Crystal	Symmetry	System	Method	Remark	Result
Rh(CO)2 on I-precovered Rh(111) (2.5 I/nm²)	-	1.57 nm² cell	optB88-vdW//rev-vdW-DF2	the same calculation in rev-vdW-DF2 missed its lab check on clean surfaces; a ligand is bound by another atom than usual; the clean surface's cell may differ in width	change in adsorption energy relative to the clean surface (positive = weaker binding) -0.03 eV
amorphous mixed oxide of indium, gallium and zinc in the atomic proportions 2:3:1	-	In atom (bonded to 5 O; 3.17 Å from the defect) at interstitial H (charge +1; as a hydroxyl; nearest metals Ga at 2.5 Å, In at 2.7 Å, In at 2.9 Å, Zn at 3.1 Å and Ga at 3.1 Å)	r2SCAN	such values missed their lab check, which had only other elements; a learned potential made the glass	C_Q(¹¹⁵In) 185 MHz; EFG asymmetry parameter η 0.32
Ga-Zn-O in the amorphous phase (Ga:Zn at. ratio 5:1)	-	O atom (bonded to 2 Ga and 1 Zn; 2.79 Å from the defect) at an O vacancy (charge +2; the missing O was bonded to 2 Ga and 1 Zn; nearest metals Zn at 2.1 Å, Ga at 2.4 Å, Ga at 2.6 Å, Ga at 2.9 Å and Ga at 3.2 Å)	LAK on r2SCAN geometries	such values missed their lab check; a learned potential made the glass	oxygen-17 quadrupolar coupling C_Q 5.30 MHz
Zr substituting for one Al atom at a depth of 4.0 Å in Al-terminated Al3Ti(110)	-	-	RPBE on rescaled rev-vdW-DF2 geometries	the same calculation in rev-vdW-DF2 missed its lab check on pure metals	substitution energy E_sub (Zr on the Al site, elemental solid reference states) 0.44 eV
vanadium aluminium carbide (V2AlC)	#194	O_{i} migration	r2SCAN+rVV10 on rescaled r2SCAN geometries	not checked against measurements	3D migration energy barrier E_m without zero-point correction 5.66 eV; E_m for 3D diffusion (incl. r2SCAN ZPE) 5.65 eV
HfZrO4	Pc	Ta on Hf's site next to Y on Hf's site, polar orthorhombic phase, Hf and Zr in alternate (001) planes, charge +1, spin 1/2, about C1 symmetry, nucleus: O with 1 Hf at 2.03 Å, 1 Zr at 2.14 Å, 1 O at 2.33 Å and 1 Y at 2.42 Å, 2.33 Å from the atom with the most spin	HSE06	a lower, rearranged state exists	p-orbital spin population in the atom's PAW sphere 0.325 electrons
amorphous Al2O3 film on amorphous In3GaZn2O8	-	O vacancy (charge +2; 3.3 Å into the amorphous Al2O3 from the interface; nearest its centre are Al at 2.1 Å, Al at 2.2 Å and O at 2.4 Å) in a stack	PBEsol on HSE06 geometries	atoms' shifts narrowly missed their lab check; one small model of the interface; includes a wider rearrangement of the stack	initial-state contribution to the defect-induced Al 2p binding-energy shift of an atom 3.0 Å from the defect's center 0.66 eV; initial-state contribution to the defect-induced O 1s binding-energy shift of an atom 3.2 Å from the defect's center 0.76 eV; initial-state contribution to the defect-induced O 1s binding-energy shift of an atom 3.5 Å from the defect's center -0.13 eV; initial-state contribution to the defect-induced Al 2p binding-energy shift of an atom 3.6 Å from the defect's center 0.30 eV
Ir(CH2CHCH2)3 adsorbed on NH-precovered Ir(111) with 5.6 NH per nm²	-	1.61 nm² cell	rev-vdW-DF2	this method missed its lab check on clean surfaces; the layer has a lower arrangement that the search missed; the search may have missed a lower arrangement of the layer	adsorption energy E_ads (negative = bound) -0.77 eV
(111) facet of In2O3 in the bixbyite structure, hydroxylated to 3.4 bridging OH per nm²	-	surface In atom (bonded to 5 O, and to F of the adsorbate; 1.7 Å below the adsorbate-free surface's top heavy atom) beside reacted HF (split into F (on In) and H (on O)), coverage 0.56 per nm²	r2SCAN ΔSCF on r2SCAN+rVV10 geometries	its lab check passed, but had no case like this; its calibration, in a metal, may not carry over; other products may be lower	binding energy E_b of the indium 3d5/2 level with respect to the vacuum level of the surface without adsorbates (calibrated to one measured line) 448.69 eV
orthorhombic-phase (100) Hf0.5Zr0.5O2 on top of a-SiO2	-	Hf atom (bonded to 8 O at 2.04 to 2.66 Å; 4.7 Å from the defect's centre; 0.7 Å into the orthorhombic Hf0.5Zr0.5O2 from the interface) at an O vacancy with added H (charge +3; 1.4 Å into the amorphous SiO2 from the interface) in a stack	PBEsol ΔSCF on HSE06 geometries	atoms' shifts narrowly missed their lab check; one small model of the interface; the alloy is an ordered stand-in; includes a wider rearrangement of the stack; atoms move off their sites; the passivant doesn't stay bonded at the defect; the frozen core made Hf's shifts 21% too large in test molecules	ΔBE Hf 4f vs. the mean reference line in pristine orthorhombic Hf0.5Zr0.5O2 1.25 eV; initial-state (ground-state) contribution to the Hf 4f CLS vs. the mean line in pristine orthorhombic Hf0.5Zr0.5O2 1.16 eV; Hf 4f final-state shift relative to the mean line of the defect-free orthorhombic Hf0.5Zr0.5O2 interior 0.09 eV
a shorted capacitor of tetragonal (P4mm) PbZr0.5Ti0.5O3 (001) between Co-ended CoAl(001) electrodes	-	16 cation planes thick, ending in (Zr,Ti)O2 below and PbO above, ordered alloy, CsCl-type CoAl strained to fit the film, abrupt single-domain model, at the top electrode	RPBE on r2SCAN+rVV10 geometries	the same calculation in r2SCAN+rVV10 missed its lab check; sensitive to spin; a band edge may be pinned at the Fermi level; a band edge is near the Fermi level in r2SCAN+rVV10, so carriers may spill into the film; includes any change in the interface's bonding	change in electron Schottky barrier height on polarization reversal (P away from minus toward the electrode) 1.02 eV
boron nitride (BN)	#216	Fe_{i} center, charge -1, 1 unpaired electron, no free-carrier scattering, 1e20 defects/cm³, 300 K, relaxation-time approximation	r2SCAN + T-matrix and Boltzmann transport	this method missed its lab check on dopants that give free carriers; the defect's scattering is probably a little low; leaves out scattering by the defect's spin or reorientation; may not be converged in the phonon mesh	upper cutoff frequency for 50% of the cumulative phonon thermal conductivity 6.4 THz; phonon mean free path ℓ at which the normalised accumulated κ is 50% 140 nm
silicon nitride wet-etch step in which two HF molecules cleave the Si-N bond of the model cluster Si(NHSiH3)(NH2)2-NH2 in water	-	3 further explicit waters, etchant at 1 mol/L, its parts already together, associative path	ωB97M-V/SMD//B3LYP-D4	this method missed its lab check	relative Gibbs energy of the pre-reactive complex (25 °C, separated reactants as zero) -13.9 kJ/mol; Gibbs free energy change at 25 °C from the separated reactants to transition state 1 (Si-F bond-forming step) -0.1 kJ/mol; relative Gibbs energy of intermediate 1 (adduct, 25 °C, separated reactants = 0) -48.9 kJ/mol; G(INT2, adduct) − G(separated reactants) at 25 °C -48.9 kJ/mol; Gibbs free energy change from the isolated reactants to the second transition state (involving 2 H transfers) at 25 °C -41.2 kJ/mol; Gibbs free energy of the third intermediate (adduct) relative to the separated reactants at 25 °C -78.6 kJ/mol
elemental silicon-I	-	In_{Si}–S_{Si} complex, net spin 0 μB at charge +1 and 1 μB at charge 0	r2SCAN	-	generalised configuration coordinate offset ΔQ between the +1 and 0 charge states 1.04 amu^½ Å; maximum atomic displacement between charge states +1 and 0 0.07 Å
Si dangling bond (backed by three C) with added S near the interface of nitrided SiO2 on the polar faces of 4H-SiC	-	0.7 Å into the 4H-SiC from interface 1, the Si face, (0001), of 4H-SiC against nitrided SiO2	TASK	one site in one model; one charge is only metastable; a lower structure may be missing; the passivant also bonds to other atoms; its depth differs with its charge; the same calculation in HSE06 missed its lab check	ε(+1/0) − E_VBM, 4H-SiC -0.14 eV
glassy Ga2O3	-	O atom (bonded to 3 Ga; 3.63 Å from the defect) at an O vacancy (charge 0; the missing O was bonded to 3 Ga; nearest metals Ga at 1.7 Å, Ga at 1.7 Å, Ga at 2.1 Å, Ga at 3.1 Å and Ga at 3.2 Å)	r2SCAN	not checked against measurements; a learned potential made the glass; with the core hole its sign may differ	initial-state O 1s binding energy relative to the average for oxygen in the defect-free film -0.81 eV; defect-induced initial-state shift in the O 1s binding energy of the same atom -0.09 eV
cubic Y2O3	Ia-3	F on O's site next to Si on Y's site, in its lowest form at each charge	r2SCAN	its two charges lie on unlike sites or axes; not checked against measurements	(0/+2) CTL above the VBM 3.55 eV; pressure coefficient of the energy separation from the VBM up to the (+2/0) level 28 meV/GPa; linear pressure coefficient of E_CBM − ε(+2/0) -1 meV/GPa
SiH3N(C(CH3)(NCH3))(CH3)* → Me-amd* + SiH3* on the Ni(111) surface	-	Me-amd: N,N'-dimethylacetamidinate	optB88-vdW//rev-vdW-DF2	the same calculation in rev-vdW-DF2 missed its lab check; it probably has a faster way to split; only an estimate, as no saddle converged; a reactant or product has no intact minimum	transition-state level on the energy profile, with the gas-phase reactant as zero -0.40 eV
a Ge dangling bond (backed by three Si) near the interface of SiO2 on relaxed Si0.75Ge0.25(001)	-	0.5 Å into the Si0.75Ge0.25 from interface 2, total charge 0, reaction: Ge• + HF → Ge-F + H	r2SCAN	one path at one site in one model; the released atom ends up bonded, not free; the products have a lower arrangement; not checked against measurements	energy change from the isolated neutral dangling bond and gaseous HF to the final state -0.18 eV
m-phase HfO2(001) on an amorphous SiO2 layer	-	Si atom (bonded to 4 O at 1.57 to 1.88 Å; 1.7 Å from the defect's centre; 3.8 Å into the amorphous SiO2 from the interface) at an O vacancy (charge +2; 4.6 Å into the amorphous SiO2 from the interface) in a stack	r2SCAN ΔSCF on HSE06 geometries	atoms' shifts narrowly missed their lab check; one small model of the interface; the frozen core made Si's shifts 12% too large in test molecules; not converged with the cell's size	Si 2p CLS vs. mean BE inside defect-free a-SiO2 2.18 eV
the reaction SiH3Cl* → SiH3* + Cl* on Ni/Si-terminated NiSi(111) precovered with 2.6 PF3 per nm²	-	1.16 nm² cell	r2SCAN+rVV10//rev-vdW-DF2	the same calculation in rev-vdW-DF2 missed its lab check on clean surfaces' barriers	E_a of the reverse step, with the products adsorbed apart as the reference 2.24 eV
SiO2(101) (α-cristobalite, single SiOH: 4.9 nm⁻²)	-	C atom (in C2CoNO3; bonded to O and Co; one of 2 alike) of the adsorbed product of the step Co(CO)3(NO) → Co(CO)2(NO)* + CO, coverage 0.61 per nm²	r2SCAN ΔSCF on r2SCAN+rVV10 geometries	not checked against measurements; the product may have lower forms	C 1s core-level shift (CLS) from the C with O and Co as bonded neighbors in an isolated Co(CO)3(NO) molecule -1.10 eV; ΔBE_i(C 1s) vs. gas-phase Co(CO)3(NO), C bonded to O and Co -0.46 eV; final-state (screening) part of the C 1s shift relative to C bonded to O and Co in gaseous Co(CO)3(NO) -0.64 eV
TS of the ligand exchange SiHCl(CH3)2(g) + SiH4(g) → SiH2ClCH3(g) + SiH3CH3(g)	-	singlet path	ωB97X-D3(BJ)	-	imaginary frequency magnitude 340 1/cm; Si-Si bond length for the extra bond linking the two reactants 2.60 Å; Si-Si Mayer index, additional bond between the reaction partners 0.34; Hirshfeld charge of the first reactant fragment 0.04 e
an O vacancy with added 2 F near the interface of HfSiO4 on Si(001)	-	0.4 Å into the amorphous HfSiO4 from interface 1, the upper (001) face of Si against HfSiO4	r2SCAN	one site in one model; not checked against measurements	binding energy (positive if bound) relative to 2 separate atoms of interstitial F 6.8 Å into the amorphous HfSiO4 (Fermi level at the VBM of Si) 1.15 eV; binding energy (positive if bound) relative to 2 separate atoms of interstitial F 6.8 Å into the amorphous HfSiO4 (Fermi level at mid-gap of Si) 0.39 eV; binding energy (positive if bound) relative to 2 separate atoms of interstitial F 6.8 Å into the amorphous HfSiO4 (Fermi level at the CBM of Si) -0.37 eV
cubic diamond (carbon)	-	S_{C} center, charge +1, spin 1/2, about C3v symmetry, nucleus: C with 4 C at 1.53 to 1.55 Å, 3.9 Å from the atom with the most spin, mean of 6 alike	r2SCAN on HSE06 geometries	-	Voronoi atomic spin population ρ 0.005 electrons
sapphire (aluminium oxide)	-	Ru_{i} center, charge +3, spin 1/2, about C1 symmetry, nucleus: Ru with 6 O at 1.93 to 2.07 Å and 1 Al at 2.26 Å, part of the defect and with the most spin	DD-PBE0 on HSE06 geometries	transition-metal guests' couplings missed their lab check; the orbital term is left out, and may be large	¹⁰¹Ru isotropic hyperfine constant 88.0 MHz; ¹⁰¹Ru anisotropic hyperfine constant b (A∥ = a + 2b) 32.9 MHz
the aqueous cleavage of the Si-O bond of Si(CH3)(OH)2-OSiH3 (a cluster model of a low-k organosilicate) by water (helped by acetic acid)	-	3 further explicit waters, etchant at 1 mol/L, associative path	r2SCAN-D4/SMD//B3LYP-D4	this method missed its lab check; in ωB97M-V/SMD it lies below a neighboring minimum, so is no barrier from that side	Gibbs free energy change at 25 °C from the separated reactants to transition state 1 (Si-O bond-forming step) 67.4 kJ/mol
an interstitial O2 molecule in amorphous In-Zn oxide (In:Zn = 1:1)	-	mean over sites beside voids	HSE06	a learned potential made the glass; not checked against measurements, and a related check on crystals missed	(−2/0) CTL below the CBM 0.39 eV
anatase-type TiO2 with Ti-site co-doping by 1 In and 1 Sb per 16 formula units	-	lowest arrangement found, stress-free, space group Pm, the ideal anatase cell's axes a ≤ b	LDA	not checked against measurements; functionals disagree on whether it's polar; includes local shifts around the defects	average polar displacement of Ti along a 0.000 Å; average polar displacement of Ti along b 0.003 Å; average polar displacement of Ti along c 0.002 Å
atomic Cl adsorbed on Si-terminated NiSi2(111) precovered with 5.2 CH2CHCH2 per nm²	-	1.15 nm² cell	RPBE//rev-vdW-DF2	the same calculation in rev-vdW-DF2 missed its lab check on clean surfaces; the surface itself rearranges; the layer has a lower arrangement that the search missed; the search may have missed a lower arrangement of the layer	adsorption energy E_ads (negative = bound) -2.80 eV; change in adsorption energy relative to the clean surface (positive = weaker binding) 0.41 eV
MFM capacitor at 0 V (ferroelectric: Pca21 Hf0.5Zr0.5O2 (111), both electrodes: Pt (111))	-	6 cation planes thick, ordered alloy, fcc Pt strained to fit the film, abrupt single-domain model, polarization counted from cubic fluorite, with 1 O removed for each outermost cation at its top interface, at the bottom electrode	r2SCAN+rVV10	this method missed its lab check; an electrode reconstructed; includes any change in the interface's bonding	change in electron Schottky barrier height on polarization reversal (P away from minus toward the electrode) -0.20 eV; λ_eff -0.030 Å
Si4O5N2 on Si(001)	-	interstitial H (charge -1; 1.0 Å into the Si from the interface; nearest its centre are H at 0.0 Å, Si at 1.5 Å and O at 2.4 Å) in a stack	PBEsol on HSE06 geometries	atoms' shifts narrowly missed their lab check; one small model of the interface; a bond of the stack has broken	initial-state contribution to the defect-induced Si 2p binding-energy shift of an atom 3.1 Å from the defect's center -0.57 eV; initial-state contribution to the defect-induced O 1s binding-energy shift of an atom 3.1 Å from the defect's center -0.27 eV; initial-state contribution to the defect-induced N 1s binding-energy shift of an atom 3.2 Å from the defect's center -0.34 eV; initial-state contribution to the defect-induced Si 2p binding-energy shift of an atom 3.3 Å from the defect's center -0.24 eV; initial-state contribution to the defect-induced Si 2p binding-energy shift of an atom 3.4 Å from the defect's center -0.32 eV; initial-state contribution to the defect-induced Si 2p binding-energy shift of an atom 3.6 Å from the defect's center -0.26 eV